compound & system & functional & remark & result \\
\hline
rock-salt TiC & Ni replacing Ti (Ni$_{Ti}$) & RPBE & not checked against measurements & relaxation volume -2.7 Å3; formation energy sensitivity to equibiaxial tensile strain in the (001) plane, ∂E$_{form}$/∂ε 60 meV/%; formation energy change per unit tensile strain under [100] uniaxial stress 24 meV/% \\
Ca surface vacancy on C15 Al$_{2}$Ca(100) (Ca-terminated) & unreconstructed, termination with the lowest surface energy & GGA-PBEsol & not checked against measurements; this ideal face wouldn't be stable in equilibrium & effective formation energy E$_{f}$,eff at T = 300 °C, referenced to the stoichiometric bulk 0.30 eV \\
the gas-phase reaction HfBr2 → HfBr + Br & - & a collision-limit estimate on CCSD(T)//PBE0-D3(BJ) & not checked against measurements; spin-orbit coupling is treated only roughly & log10 of the upper-bound first-order rate constant (s⁻¹) in the high-pressure limit at 200 °C -34.1; log10 of the upper-bound first-order rate constant (s⁻¹) in the high-pressure limit at 300 °C -25.3; log10 of the upper-bound first-order rate constant (s⁻¹) in the high-pressure limit at 400 °C -19.1 \\
amorphous HfO$_{2}$ on an amorphous InGa$_{3}$Zn$_{2}$O$_{8}$ substrate & Ga atom (bonded to 4 O at 1.79 to 1.85 Å; 3.1 Å from the defect's centre; 2.1 Å into the amorphous InGa3Zn2O8 from the interface) at C on O's site with added H (charge +3; 0.7 Å into the amorphous InGa3Zn2O8 from the interface) in a stack & HSE & one small model of the interface; includes a wider rearrangement of the stack; atoms move off their sites; a lower structure may be missing & IAO atomic charge of gallium in the electronic ground state 1.05 e \\